Simulation summary

Within r2SCAN + T-matrix and Boltzmann transport, interstitial F in C (Fd-3m) (charge -1, no free-carrier scattering, 1e20 defects/cm³, 300 K, relaxation-time approximation) (remark: this method missed its lab check on dopants that give free carriers; may not be converged in the phonon mesh; rough, as an atom is too loosely held to be harmonic) is found to have a frequency up to which the spectral thermal conductivity integrates to 50% of κ_lat of 9.7 THz and a MFP at the 50% point of the phonon thermal conductivity accumulation function of 570 nm.

Within r2SCAN + T-matrix and Boltzmann transport, Gd(Ga) in ZnInGaO4 (indium gallium zinc oxide) (No. 160) (ordered model, neutral, 1e20 defects/cm³, 300 K, relaxation-time approximation) (remark: this method missed its lab check; the real, disordered material conducts heat much less well) is found to have a frequency up to which the spectral thermal conductivity integrates to 50% of κ_lat of 1.4 THz and a MFP at the 50% point of the phonon thermal conductivity accumulation function of 210 nm.

Interstitial Pt in 4H-SiC (P63mc) (4H polytype, neutral, 1e20 defects/cm³, 300 K, relaxation-time approximation) was studied in r2SCAN + T-matrix and Boltzmann transport (remark: this method missed its lab check), where its frequency up to which the spectral thermal conductivity integrates to 50% of κ_lat equals 4.4 THz and its MFP at the 50% point of the phonon thermal conductivity accumulation function equals 82 nm.

La on Ga's site in alpha-Ga2O3 (R-3c) (neutral, La relaxed off the site, 1e20 defects/cm³, 300 K, relaxation-time approximation) was studied in HSE06 (partly with r2SCAN force constants) + T-matrix and Boltzmann transport (remark: the same calculation in r2SCAN missed its lab check; the change in the bonds probably reaches beyond the atoms calculated), where its frequency up to which the spectral thermal conductivity integrates to 50% of κ_lat equals 2.4 THz and its MFP at the 50% point of the phonon thermal conductivity accumulation function equals 50 nm.

Within PBEsol (partly with r2SCAN force constants) + T-matrix and Boltzmann transport, B(O) in wurtzite beryllium oxide (No. 186) (charge -3, no free-carrier scattering, 1e20 defects/cm³, 300 K, relaxation-time approximation) (remark: the same calculation in r2SCAN missed its lab check on dopants that give free carriers; the defect's scattering is probably a little low) is found to have a frequency up to which the spectral thermal conductivity integrates to 50% of κ_lat of 5.4 THz and a MFP at the 50% point of the phonon thermal conductivity accumulation function of 120 nm.